Computed values

At the r2SCAN level, the InBP₂(112̄0) surface (space group No. 156) (thickness t = 7.2 Å) shows an average nearest-neighbor distance of 2.144 Å, a distance between the top and bottom atomic planes of the slab of 6.978 Å and a min. internuclear distance of 1.862 Å.

According to HSE06, the CsKZn₂As₂(112̄0) surface (space group No. 164) (thickness t = 6.3 Å) has an average nearest-neighbor distance of 2.712 Å, a distance between the top and bottom atomic planes of the slab of 5.356 Å and a min. internuclear distance of 2.306 Å.

According to PBEsol, a (112̄0)-oriented film of ScPdSi (approximately 11 Å thick, indexed in the ordered unit cell, with Ag on the outermost Pd sites) has an average nearest-neighbor distance of 2.567 Å, a separation of the outermost nuclei along the surface normal of 8.780 Å and a substituent–host nearest-neighbor distance in the film of 2.539 Å.

According to PBEsol, a (110)-oriented film of IrCu (~8 Å thick ({110} of the parent tetragonal lattice), outermost Cu replaced by Ni) has an average nearest-neighbor distance of 2.469 Å, a separation of the outermost nuclei along the surface normal of 5.549 Å and a substituent–host nearest-neighbor distance in the film of 2.418 Å.

At the r2SCAN level, the TiNbMo₄(100) surface (space group No. 65) (thickness t = 8.9 Å) shows an average nearest-neighbor distance of 2.643 Å, a distance between the top and bottom atomic planes of the slab of 6.629 Å and a min. internuclear distance of 2.588 Å.

At the r2SCAN level, the YPdAs(100) surface (space group No. 62) (thickness t = 10.4 Å) shows an average nearest-neighbor distance of 2.656 Å, a distance between the top and bottom atomic planes of the slab of 9.717 Å and a min. internuclear distance of 2.508 Å.

According to PBEsol, a (0001)-oriented film of FeCo₄ (approximately 8 Å thick, {111} in cubic notation, with platinum replacing the outermost cobalt) has an average nearest-neighbor distance of 2.331 Å, a separation of the outermost nuclei along the surface normal of 7.318 Å and a substituent–host nearest-neighbor distance in the film of 2.485 Å.

According to r2SCAN, the (001) surface of YWN2 (space group Pnma) (10.4 Å film) has an average nearest-neighbor distance of 2.110 Å, a distance between the top and bottom atomic planes of the slab of 10.15 Å and a min. internuclear distance of 1.897 Å.

According to r2SCAN, the PdAu₂In(100) surface (space group No. 119) (thickness t = 6.2 Å) has an average nearest-neighbor distance of 2.840 Å, a distance between the top and bottom atomic planes of the slab of 4.357 Å and a min. internuclear distance of 2.788 Å.

According to r2SCAN, the CaIrGaAl(112̄0) surface (space group No. 160) (thickness t = 12.8 Å) has an average nearest-neighbor distance of 2.591 Å, a distance between the top and bottom atomic planes of the slab of 10.89 Å and a min. internuclear distance of 2.407 Å.

According to PBEsol, a (010)-oriented film of ScHfAu₄ (~9 Å thick ({100} of the parent tetragonal lattice), outermost Au replaced by Pt) has an average nearest-neighbor distance of 2.717 Å, a separation of the outermost nuclei along the surface normal of 6.891 Å and a substituent–host nearest-neighbor distance in the film of 2.624 Å.

According to r2SCAN, the (101) surface of HfTi2Ge2 (space group P4/mbm) (12.2 Å film) has an average nearest-neighbor distance of 2.614 Å, a distance between the top and bottom atomic planes of the slab of 11.63 Å and a min. internuclear distance of 2.533 Å.

According to r2SCAN, the HfZr₂(001) surface (space group No. 63) (thickness t = 10.1 Å) has an average nearest-neighbor distance of 3.021 Å, a distance between the top and bottom atomic planes of the slab of 7.510 Å and a min. internuclear distance of 3.010 Å.

According to r2SCAN, the Pb₂CdSeTe₂(010) surface (space group No. 44) (thickness t = 12.4 Å) has an average nearest-neighbor distance of 2.938 Å, a distance between the top and bottom atomic planes of the slab of 9.791 Å and a min. internuclear distance of 2.835 Å.

According to r2SCAN, the WCo₂Al(110) surface (space group No. 123) (thickness t = 5.7 Å) has an average nearest-neighbor distance of 2.456 Å, a distance between the top and bottom atomic planes of the slab of 4.204 Å and a min. internuclear distance of 2.402 Å.

According to r2SCAN, the (110) surface of Ir3CuAl4 (space group P4/mmm) (8.4 Å film) has an average nearest-neighbor distance of 2.536 Å, a distance between the top and bottom atomic planes of the slab of 6.604 Å and a min. internuclear distance of 2.498 Å.

At the r2SCAN level, the Y₅ScN₆(010) surface (space group No. 12) (thickness t = 5.1 Å) shows an average nearest-neighbor distance of 2.310 Å, a distance between the top and bottom atomic planes of the slab of 3.234 Å and a min. internuclear distance of 2.252 Å.

According to HSE06, the ZnTiO₃(001) surface (space group No. 2) (thickness t = 10.0 Å) has an average nearest-neighbor distance of 1.839 Å, a distance between the top and bottom atomic planes of the slab of 8.703 Å and a min. internuclear distance of 1.718 Å.

According to HSE06, the NaMg₂InSe₄(100) surface (space group No. 121) (thickness t = 15.6 Å) has an average nearest-neighbor distance of 2.574 Å, a distance between the top and bottom atomic planes of the slab of 15.58 Å and a min. internuclear distance of 2.439 Å.

According to PBEsol, a (112̄0)-oriented film of IrB (thickness ≈ 14 Å, Rh substituted for the outermost Ir) has an average nearest-neighbor distance of 2.149 Å, a separation of the outermost nuclei along the surface normal of 11.93 Å and a substituent–host nearest-neighbor distance in the film of 2.038 Å.

According to r2SCAN, the V₃W₂Mo₃(010) surface (space group No. 71) (thickness t = 10.9 Å) has an average nearest-neighbor distance of 2.626 Å, a distance between the top and bottom atomic planes of the slab of 8.714 Å and a min. internuclear distance of 2.576 Å.

According to PBEsol, a (001)-oriented film of WPd₄ (thickness ≈ 8 Å, Ni substituted for the outermost Pd) has an average nearest-neighbor distance of 2.484 Å, a separation of the outermost nuclei along the surface normal of 5.267 Å and a substituent–host nearest-neighbor distance in the film of 2.453 Å.

At the r2SCAN level, the (110) surface of ScHfP2 (space group I41/amd) (5.5 Å film) shows an average nearest-neighbor distance of 2.539 Å, a distance between the top and bottom atomic planes of the slab of 3.936 Å and a min. internuclear distance of 2.447 Å.

According to PBEsol, a (110)-oriented film of Hf₄C₃N (approximately 11 Å thick, {100} in cubic notation, with silicon replacing the outermost carbon) has an average nearest-neighbor distance of 2.240 Å, a separation of the outermost nuclei along the surface normal of 11.26 Å and a substituent–host nearest-neighbor distance in the film of 2.486 Å.